Ga$_{2}$S$_{3}$ (10$\bar{1}$1) surface (space group R$\bar{3}$c) by r²SCAN => surface energy σ 0.19 J m-2
BaCa2N2 (space group P-3m1) by r2SCAN+rVV10 => V/N 19.8 Å³/atom